DFT results

We ran HSE06 ΔSCF on r²SCAN+rVV10 geometries on a P atom (in Cl2P; bonded to 2 Cl, and to O of the surface) of reacted PCl3 (split into Cl2P (on Hf and O) and Cl (on Hf)) on bare monoclinic HfO2(-111) (coverage 0.76 per nm²) (remark: its lab check passed, but had no case like this; other products may be lower) and found that its P 2p3/2 binding energy (referenced to the vacuum level of the adsorbate-free surface, calibrated to one measured line) is 138.88 eV.